Simulation summary

BaLa₂Pt (R3̄m) was studied in DFT-PBEsol, where its bulk modulus K equals 20 GPa.